Relaxed structures from a DFT study of As on O's site at the threading screw (c-type) dislocation in ZnO (P63mc)

They can include metastable forms and reference structures, such as a clean host or a free molecule. Learned potentials proposed many of the starting structures, and made any amorphous part.

The defect in the dipole's cell (AsO335Zn336, charge +1), relaxed in r2SCAN:
672
Lattice="17.7143 -19.567 2.6031 20.9673 19.567 -2.603 0 0 10.4225" pbc="T T T"
O 27.656 12.112 -1.487
O 16.475 14.88 -1.47
O 18.058 12.103 -1.444
O 21.241 12.13 -1.297
O 24.45 12.138 -1.311
O 19.635 14.966 -1.228
Zn 14.749 10.26 -1.098
O 22.85 14.959 -1.147
Zn 16.379 7.49 -0.87
Zn 27.702 10.239 -0.896
Zn 16.385 12.994 -0.924
O 21.218 17.781 -0.922
Zn 17.997 10.24 -0.822
Zn 19.59 7.444 -0.669
Zn 26.051 7.473 -0.731
Zn 21.216 10.256 -0.692
Zn 24.451 10.265 -0.712
Zn 26.093 13.046 -0.716
Zn 19.608 13.064 -0.698
Zn 17.976 15.873 -0.661
Zn 17.964 4.659 -0.574
Zn 22.821 7.463 -0.619
Zn 22.844 13.057 -0.625
Zn 24.425 4.679 -0.462
Zn 21.227 15.853 -0.472
Zn 21.195 4.665 -0.447
Zn 19.591 1.885 -0.209
Zn 22.812 1.885 -0.163
Zn 26.049 1.903 -0.22
Zn 33.881 0.872 -0.058
O 5.13 4.658 -0.14
Zn 1.875 0.902 0.039
Zn 21.183 -0.899 0.133
Zn 5.118 0.896 0.058
Zn 37.297 0.865 0.063
O 8.302 4.785 0.062
Zn 14.585 -0.884 0.187
Zn 24.427 -0.886 0.215
Zn 8.313 0.853 0.166
O 9.762 2.139 0.153
O 34.039 4.674 0.212
O 29.219 -1.962 0.29
Zn 27.652 -0.817 0.415
O 9.99 7.471 0.403
Zn 16.334 -3.662 0.525
Zn 6.732 3.67 0.471
O 30.947 -4.621 0.643
Zn 26.032 -3.659 0.625
O 11.643 4.657 0.589
O 11.594 10.273 0.553
Zn 30.96 -1.183 0.681
Zn 11.529 1.541 0.741
O 30.796 4.6 0.812
Zn 8.282 6.587 0.839
O 13.209 7.474 0.769
Zn 13.124 -3.591 0.857
Zn 9.825 3.934 0.906
O 14.807 10.275 0.884
Zn 27.619 -6.534 0.956
Zn 29.21 -3.781 1.037
O 32.736 -1.966 0.993
O 29.222 7.439 0.962
O 16.42 13.073 1.049
O 8.281 -4.624 1.08
O 13.435 1.999 1.073
O 14.821 4.699 1.132
O 16.415 7.469 1.108
O 27.631 10.238 1.083
Zn 11.564 -6.503 1.248
O 9.952 -1.724 1.186
Zn 32.574 4.016 1.207
Zn 11.534 6.535 1.203
O 26.007 7.448 1.246
O 18.021 10.265 1.153
Zn 30.863 -6.493 1.279
O 27.607 4.636 1.299
O 19.6 7.432 1.308
O 21.216 10.268 1.286
O 24.421 10.276 1.266
O 19.626 13.098 1.278
O 26.044 13.089 1.265
O 18.032 15.926 1.316
Zn 9.953 -9.33 1.404
O 5.106 -4.617 1.381
O 17.974 4.61 1.406
Zn 30.887 6.527 1.394
O 22.808 7.447 1.36
Zn 13.135 9.346 1.364
O 22.83 13.091 1.352
Zn 9.972 -3.697 1.499
O 21.19 4.619 1.532
O 24.409 4.629 1.519
Zn 14.742 12.14 1.503
O 21.235 15.904 1.504
Zn 8.352 -6.515 1.615
Zn 32.485 -3.8 1.587
O 6.713 -1.812 1.553
O 35.695 -1.738 1.559
O 29.134 1.786 1.639
Zn 13.134 3.83 1.648
Zn 14.742 6.591 1.644
Zn 29.297 9.32 1.569
O 3.497 -1.803 1.693
O 16.332 1.768 1.671
Zn 16.359 9.351 1.679
Zn 16.376 14.925 1.701
O 19.562 1.808 1.772
O 22.787 1.817 1.818
O 25.974 1.829 1.773
Zn 29.274 3.763 1.818
Zn 27.661 6.551 1.791
Zn 26.049 9.33 1.827
Zn 17.988 12.127 1.786
Zn 27.665 12.085 1.752
Zn 17.954 6.521 1.9
Zn 19.591 9.319 1.875
Zn 22.821 9.334 1.932
Zn 21.212 12.129 1.933
Zn 24.449 12.134 1.923
Zn 6.761 -3.74 1.985
O 1.864 0.99 2.018
O 5.135 0.988 2.044
O 37.248 1.018 2.029
Zn 16.313 3.723 1.997
Zn 21.193 6.528 2.028
Zn 24.426 6.54 2.004
Zn 19.594 14.929 1.999
Zn 3.511 -3.728 2.133
O 17.915 -0.994 2.098
O 21.193 -0.978 2.116
Zn 33.991 -0.876 2.096
O 33.785 1.17 2.061
Zn 22.838 14.919 2.083
O 14.554 -1.05 2.219
O 24.468 -0.975 2.203
Zn 11.063 -0.655 2.24
O 8.354 1.011 2.164
Zn 19.554 3.736 2.199
Zn 22.797 3.743 2.249
Zn 26.044 3.764 2.167
Zn 8.264 -0.925 2.252
Zn 14.605 0.962 2.291
Zn 21.219 17.699 2.315
O 19.586 -14.913 2.4
O 19.567 -3.751 2.382
O 22.821 -3.746 2.426
Zn 5.124 -0.953 2.402
O 27.742 -0.981 2.432
Zn 1.879 -0.945 2.425
Zn 37.302 -0.939 2.388
O 16.31 -14.924 2.492
O 16.314 -3.757 2.503
Zn 30.259 0.577 2.532
Zn 17.93 0.946 2.47
Zn 21.162 0.95 2.532
O 6.754 3.76 2.462
O 17.964 -12.137 2.614
O 21.211 -12.117 2.582
O 19.586 -9.326 2.633
O 17.963 -6.529 2.612
O 21.199 -6.525 2.566
O 26.067 -3.734 2.609
Zn 24.373 0.959 2.575
Zn 27.476 0.952 2.567
O 24.425 -12.07 2.705
O 22.817 -9.301 2.67
O 24.448 -6.521 2.68
O 11.536 1.109 2.675
Zn 35.594 1.821 2.746
O 14.742 -12.108 2.816
O 16.358 -9.338 2.752
O 14.721 -6.584 2.817
O 13.076 -3.808 2.843
Zn 19.551 -1.829 2.82
O 30.955 -1.132 2.841
Zn 3.5 1.829 2.756
O 8.348 6.574 2.815
O 26.07 -9.319 2.859
O 27.68 -6.538 2.934
Zn 16.28 -1.808 2.856
Zn 22.807 -1.828 2.87
Zn 6.72 1.83 2.881
O 9.949 3.852 2.857
Zn 17.98 -15.887 2.963
Zn 21.214 -15.885 2.955
O 13.099 -9.338 3.028
O 29.29 -3.781 3.025
Zn 26.052 -1.82 3.04
Zn 14.752 -15.924 3.122
Zn 17.964 -4.622 3.129
Zn 21.184 -4.624 3.085
O 32.45 3.821 3.11
Zn 5.104 4.633 3.08
Zn 19.606 -13.087 3.159
Zn 22.817 -13.081 3.208
O 11.471 -12.144 3.175
Zn 19.592 -7.446 3.231
O 11.492 -6.522 3.227
Zn 24.409 -4.623 3.196
Zn 9.816 1.923 3.188
O 11.596 6.502 3.185
Zn 16.389 -13.1 3.277
Zn 17.999 -10.281 3.293
Zn 21.205 -10.262 3.256
Zn 22.802 -7.426 3.268
O 30.928 -6.487 3.27
Zn 14.771 -4.681 3.318
O 13.199 9.301 3.344
Zn 24.402 -10.225 3.378
O 9.885 -9.33 3.383
Zn 16.395 -7.458 3.352
Zn 13.193 -1.942 3.402
Zn 29.26 -1.894 3.446
Zn 8.255 4.688 3.369
O 30.84 6.51 3.377
Zn 14.785 -10.243 3.492
Zn 26.012 -7.446 3.452
Zn 27.586 -4.658 3.471
O 9.772 -3.848 3.467
Zn 32.538 1.915 3.525
Zn 34.225 4.693 3.477
O 29.247 9.305 3.55
O 14.816 12.112 3.482
Zn 13.195 -13.015 3.557
Zn 27.643 -10.229 3.632
O 8.256 -6.558 3.595
O 32.541 -3.648 3.564
O 13.129 3.58 3.616
O 14.778 6.458 3.618
Zn 9.924 7.458 3.622
Zn 13.167 -7.459 3.651
Zn 29.254 -7.419 3.745
O 16.404 9.283 3.656
O 27.637 12.103 3.73
O 16.506 14.881 3.669
Zn 11.556 -10.267 3.822
Zn 11.547 -4.63 3.813
O 29.115 3.85 3.777
Zn 11.471 4.649 3.842
O 27.601 6.562 3.769
O 26.021 9.328 3.804
Zn 11.537 10.272 3.787
O 18.051 12.085 3.759
Zn 30.859 -4.635 3.904
O 17.991 6.461 3.878
O 19.627 9.277 3.851
O 22.831 9.301 3.91
O 21.246 12.113 3.911
O 24.448 12.143 3.9
Zn 9.952 -7.461 4.02
O 6.69 -3.649 3.974
O 11.35 -1.383 3.956
O 16.358 3.643 3.974
Zn 30.867 4.673 4.038
O 21.21 6.476 4.004
O 24.414 6.484 3.983
Zn 13.116 7.451 4.019
O 19.66 14.923 3.978
O 3.479 -3.67 4.112
O 34.113 -0.763 4.099
Zn 14.746 10.248 4.121
O 22.863 14.951 4.062
Zn 32.377 -1.779 4.195
O 8.194 -0.791 4.233
O 30.739 1.379 4.182
O 19.577 3.674 4.177
O 22.797 3.675 4.228
O 26.006 3.666 4.154
Zn 29.298 7.46 4.201
Zn 9.562 -2.149 4.33
O 14.591 0.84 4.288
Zn 12.738 1.728 4.348
Zn 14.671 4.611 4.323
Zn 16.336 7.434 4.339
Zn 27.683 10.235 4.326
Zn 16.387 13.013 4.271
O 21.253 17.752 4.293
Zn 8.277 -4.766 4.363
O 1.873 -0.881 4.403
O 5.076 -0.873 4.381
O 37.331 -0.862 4.361
O 17.92 0.89 4.446
Zn 17.979 10.222 4.382
O 21.173 0.896 4.51
O 27.556 0.854 4.541
Zn 19.569 7.433 4.538
Zn 26.018 7.498 4.488
Zn 21.206 10.242 4.519
Zn 24.436 10.274 4.501
Zn 19.607 13.028 4.511
Zn 26.086 13.058 4.498
Zn 5.109 -4.65 4.607
O 24.398 0.889 4.553
Zn 17.917 4.64 4.64
Zn 27.568 4.79 4.559
Zn 22.806 7.458 4.594
Zn 22.839 13.053 4.586
Zn 18.003 15.797 4.576
Zn 35.663 -1.863 4.737
O 3.556 1.885 4.735
O 35.777 1.945 4.726
Zn 28.959 2.161 4.676
Zn 24.403 4.67 4.746
Zn 21.237 15.831 4.738
O 16.34 -1.876 4.844
O 19.587 -1.871 4.802
Zn 16.218 1.856 4.798
Zn 21.171 4.658 4.762
O 17.958 -15.8 4.94
O 21.216 -15.811 4.934
Zn 3.485 -1.875 4.932
Zn 6.688 -1.868 4.875
O 22.852 -1.87 4.851
O 6.846 1.869 4.864
O 26.154 -1.858 5.027
Zn 19.528 1.878 4.995
O 14.691 -15.778 5.093
O 19.598 -13.035 5.137
O 17.957 -4.647 5.107
O 21.208 -4.645 5.064
O 10.178 1.888 5.119
Zn 22.772 1.885 5.06
Zn 25.974 1.907 5.08
O 5.168 4.649 5.063
O 22.836 -13.026 5.188
O 21.215 -10.234 5.235
O 19.59 -7.443 5.209
O 22.834 -7.428 5.246
O 24.469 -4.64 5.177
Zn 1.928 0.905 5.242
Zn 37.386 0.912 5.226
Zn 17.951 -17.731 5.346
O 16.346 -13.039 5.254
O 17.983 -10.259 5.27
O 16.378 -7.486 5.328
O 14.785 -4.778 5.297
Zn 17.964 -0.887 5.32
Zn 21.205 -0.898 5.343
Zn 34.294 0.816 5.276
Zn 5.178 0.897 5.271
O 8.421 4.657 5.338
O 24.447 -10.219 5.355
O 26.075 -7.443 5.429
O 27.705 -4.649 5.446
O 13.322 -2.132 5.378
Zn 24.462 -0.898 5.42
Zn 14.767 -0.84 5.399
Zn 8.52 0.89 5.367
O 34.18 4.796 5.431
O 13.113 -13.004 5.53
O 14.732 -10.231 5.468
O 29.524 -1.807 5.492
Zn 19.599 -14.942 5.633
O 27.699 -10.237 5.61
O 13.099 -7.466 5.634
Zn 19.586 -3.673 5.616
Zn 27.758 -0.871 5.609
O 32.778 2.111 5.584
O 10.006 7.456 5.601
Zn 16.375 -14.954 5.735
O 29.326 -7.436 5.726
Zn 16.355 -3.66 5.715
Zn 22.815 -3.68 5.656
Zn 6.758 3.665 5.702
Zn 18.002 -12.138 5.848
Zn 21.209 -12.118 5.814
O 11.496 -10.269 5.802
Zn 17.991 -6.477 5.839
Zn 21.202 -6.478 5.8
O 11.445 -4.653 5.811
O 11.637 4.653 5.815
O 11.594 10.262 5.764
Zn 19.601 -9.3 5.865
Zn 22.807 -9.285 5.907
Zn 24.428 -6.478 5.912
O 30.967 -4.637 5.882
Zn 26.042 -3.669 5.851
Zn 14.802 -12.103 6.043
Zn 24.399 -12.093 5.951
Zn 16.41 -9.329 5.989
O 9.881 -7.471 6.002
Zn 11.552 -1.545 5.952
Zn 9.968 3.589 6.048
O 30.782 4.661 6.026
Zn 8.339 6.498 6.032
O 13.198 7.453 5.994
Zn 26.032 -9.303 6.09
Zn 14.81 -6.578 6.069
Zn 13.262 -3.923 6.136
Zn 31.013 1.387 6.136
O 14.804 10.259 6.097
Zn 27.646 -6.5 6.16
Zn 29.252 -3.706 6.203
O 32.647 -1.844 6.192
Zn 32.6 4.008 6.176
O 29.235 7.461 6.185
O 16.473 12.972 6.244
Zn 13.167 -9.326 6.261
O 8.263 -4.699 6.337
O 9.648 -1.998 6.274
O 14.8 4.615 6.295
O 16.4 7.439 6.314
O 27.648 10.279 6.306
Zn 11.564 -12.13 6.407
Zn 11.554 -6.524 6.431
O 13.124 1.715 6.416
Zn 11.522 6.505 6.44
O 18.034 10.214 6.357
Zn 30.863 -6.499 6.545
O 27.605 4.669 6.53
O 19.609 7.417 6.516
O 26.014 7.469 6.464
O 21.229 10.257 6.498
O 24.431 10.283 6.479
O 19.648 13.071 6.491
O 26.062 13.106 6.477
Zn 9.955 -9.331 6.613
O 5.11 -4.607 6.586
O 17.977 4.614 6.623
Zn 30.905 6.548 6.642
O 22.818 7.441 6.572
Zn 13.135 9.329 6.574
O 22.847 13.091 6.564
O 18.074 15.884 6.56
Zn 32.541 -3.78 6.722
O 35.763 -1.855 6.717
O 29.199 1.894 6.653
Zn 13.108 3.693 6.713
O 21.205 4.613 6.742
O 24.427 4.619 6.725
Zn 14.746 12.138 6.696
O 21.264 15.899 6.717
O 6.749 -1.767 6.848
O 16.366 1.812 6.795
Zn 14.73 6.514 6.815
Zn 29.306 9.343 6.787
Zn 8.34 -6.582 6.864
Zn 9.946 -3.825 6.859
O 3.518 -1.804 6.912
Zn 30.915 -1.29 6.862
Zn 16.354 9.324 6.879
O 19.581 1.812 6.976
O 22.829 1.813 7.038
Zn 27.669 6.583 7.019
Zn 26.066 9.355 7.043
Zn 18.033 12.062 7.003
Zn 16.49 14.776 6.984
O 26.09 1.798 7.051
Zn 29.276 3.81 7.069
Zn 17.954 6.525 7.109
Zn 19.61 9.298 7.089
Zn 22.839 9.328 7.144
Zn 21.24 12.115 7.148
Zn 24.473 12.143 7.134
Zn 6.763 -3.716 7.185
O 34.516 0.872 7.222
O 1.959 0.98 7.224
O 37.466 0.976 7.208
Zn 16.315 3.744 7.219
Zn 21.204 6.521 7.238
Zn 24.439 6.534 7.213
Zn 19.647 14.898 7.217
O 18.028 -17.662 7.321
O 17.945 -0.981 7.308
O 21.207 -0.972 7.324
O 5.199 0.997 7.254
Zn 22.87 14.92 7.296
Zn 3.517 -3.728 7.351
O 14.723 -1.014 7.401
O 24.467 -0.977 7.401
Zn 34.093 -1.038 7.353
O 8.55 1.053 7.4
Zn 19.564 3.739 7.404
Zn 26.06 3.75 7.386
Zn 8.466 -0.952 7.475
Zn 12.025 0.632 7.465
Zn 14.815 0.925 7.489
Zn 22.813 3.74 7.465
Zn 21.245 17.699 7.517
O 19.621 -14.907 7.612
O 19.579 -3.743 7.596
O 22.818 -3.744 7.635
O 27.76 -1.005 7.613
Zn 37.319 -0.967 7.564
Zn 1.896 -0.95 7.638
Zn 5.141 -0.941 7.629
O 16.36 -14.905 7.716
O 16.33 -3.754 7.705
Zn 17.948 0.961 7.666
Zn 21.187 0.956 7.738
Zn 27.767 0.977 7.742
O 6.779 3.761 7.681
O 17.985 -12.126 7.826
O 21.233 -12.123 7.793
O 19.597 -9.327 7.844
O 17.972 -6.529 7.819
O 21.205 -6.529 7.779
O 26.047 -3.74 7.828
Zn 24.442 0.957 7.78
Zn 33.08 1.931 7.843
O 24.468 -12.124 7.926
O 22.833 -9.321 7.884
O 24.443 -6.529 7.891
O 11.54 -1.13 7.899
O 31.596 0.582 7.858
O 14.766 -12.065 8.018
O 16.372 -9.324 7.965
O 14.74 -6.57 8.046
Zn 19.574 -1.821 8.038
Zn 3.572 1.839 7.969
Zn 6.824 1.814 8.031
O 10.017 3.802 8.037
O 8.365 6.581 8.007
O 26.068 -9.348 8.066
O 27.655 -6.595 8.133
O 13.137 -3.854 8.087
Zn 16.358 -1.822 8.13
Zn 22.815 -1.825 8.082
Zn 35.971 1.801 8.122
Zn 18.014 -15.882 8.178
Zn 21.243 -15.886 8.163
O 13.104 -9.322 8.241
O 29.197 -3.899 8.158
Zn 26.049 -1.81 8.228
O 32.537 3.748 8.178
Zn 17.98 -4.625 8.33
Zn 21.189 -4.628 8.297
Zn 5.134 4.631 8.303
Zn 14.799 -15.92 8.355
Zn 19.62 -13.084 8.37
Zn 22.832 -13.094 8.424
O 11.48 -12.121 8.394
Zn 19.598 -7.448 8.442
O 11.49 -6.502 8.414
Zn 24.394 -4.632 8.412
Zn 13.265 -1.922 8.43
O 11.595 6.516 8.421
Zn 16.397 -13.079 8.474
Zn 18.009 -10.275 8.509
Zn 21.213 -10.269 8.468
Zn 22.803 -7.443 8.479
O 30.917 -6.488 8.516
Zn 8.324 4.682 8.505
Zn 24.414 -10.271 8.586
O 9.888 -9.299 8.595
Zn 16.413 -7.454 8.579
Zn 14.832 -4.682 8.605
Zn 9.906 1.943 8.604
Zn 34.221 4.661 8.646
O 30.863 6.411 8.621
O 13.2 9.319 8.554
Zn 14.796 -10.216 8.709
Zn 25.992 -7.482 8.662
Zn 27.535 -4.727 8.687
O 32.711 -3.943 8.683
Zn 29.061 -2.022 8.736
O 30.975 -1.873 8.65
O 13.316 3.837 8.682
O 14.821 12.12 8.682
Zn 13.222 -12.951 8.8
Zn 27.645 -10.249 8.84
O 8.307 -6.463 8.839
O 9.95 -3.588 8.827
O 14.831 6.549 8.795
Zn 9.922 7.46 8.843
O 29.259 9.274 8.765
Zn 13.167 -7.442 8.854
O 16.422 9.324 8.859
Zn 11.557 -10.244 9.035
Zn 29.248 -7.426 8.959
Zn 30.859 -4.552 9.05
O 29.196 3.683 9.043
Zn 11.543 4.634 9.015
O 27.628 6.507 8.991
O 26.038 9.315 9.018
Zn 11.532 10.267 8.994
Zn 11.613 -4.641 9.066
O 18.008 6.477 9.09
O 19.636 9.287 9.066
O 22.836 9.308 9.121
O 6.725 -3.641 9.164
O 11.741 1.362 9.177
O 16.396 3.647 9.208
Zn 30.981 4.518 9.218
O 21.223 6.481 9.215
O 24.425 6.489 9.189
Zn 13.134 7.465 9.209
Zn 9.97 -7.437 9.253
O 3.509 -3.667 9.329
O 34.203 -0.886 9.327
Zn 32.729 -2.15 9.434
O 19.606 3.676 9.383
O 22.817 3.682 9.442
O 26.019 3.685 9.361
Zn 29.325 7.417 9.402
Zn 8.402 -4.608 9.531
Zn 10.313 -1.725 9.542
O 8.477 -0.831 9.475
O 14.899 0.788 9.468
Zn 6.741 -7.423 9.563
O 1.903 -0.882 9.618
O 5.156 -0.881 9.606
O 37.357 -0.868 9.553
O 18.012 0.877 9.645
Zn 13.524 2.144 9.554
Zn 14.803 4.768 9.581
O 21.213 0.891 9.716
O 27.682 0.895 9.744
As 31.446 0.907 9.737
Zn 27.657 4.701 9.743
Zn 5.157 -4.63 9.821
O 24.434 0.889 9.757
O 3.498 1.884 9.949
O 19.558 -1.871 10.019
Zn 35.736 -1.891 9.997
Zn 6.849 -1.847 9.979
O 6.745 1.885 10.018
Zn 29.3 1.95 10.023
O 21.244 -15.804 10.144
Zn 3.536 -1.866 10.133
O 16.261 -1.866 10.114
O 22.829 -1.87 10.065
O 35.575 1.847 10.077
Zn 16.393 1.874 10.122
O 17.999 -15.803 10.161
O 26.098 -1.848 10.219
O 14.754 -15.837 10.346
O 19.601 -13.022 10.349
O 17.928 -4.642 10.312
O 21.193 -4.644 10.277
O 22.84 -13.029 10.402
O 21.208 -10.23 10.446
O 19.573 -7.435 10.421
O 24.454 -4.641 10.393
O 12.935 -1.89 10.36
O 16.354 -13.026 10.457
O 17.968 -10.238 10.486
O 22.822 -7.427 10.456
Zn 17.923 -0.891 10.537
Zn 18.087 -17.731 10.581
O 24.439 -10.225 10.562
O 26.052 -7.461 10.64
O 16.335 -7.442 10.553
O 14.674 -4.66 10.574
O 14.727 -10.228 10.685
O 27.662 -4.696 10.67
Zn 19.634 -14.927 10.843
O 13.134 -13.018 10.773
O 27.693 -10.238 10.822
O 13.08 -7.463 10.833
Zn 19.567 -3.676 10.826
Zn 16.42 -14.928 10.932
O 29.31 -7.443 10.944
Zn 22.802 -3.68 10.869
Zn 21.218 -12.113 11.026
O 11.49 -10.286 11.015
Zn 21.192 -6.477 11.012
O 11.453 -4.658 11.037
Zn 18.007 -12.12 11.058
Zn 19.597 -9.294 11.078
Zn 22.806 -9.285 11.115
Zn 17.976 -6.469 11.058
Zn 24.417 -6.479 11.122
Zn 24.413 -12.103 11.15
Zn 16.392 -9.296 11.2
O 9.889 -7.466 11.229
Zn 14.817 -12.096 11.263
Zn 26.022 -9.317 11.302
Zn 14.75 -6.498 11.266
Zn 13.157 -9.318 11.471
Zn 11.558 -12.151 11.614
O 17.937 -17.687 12.56
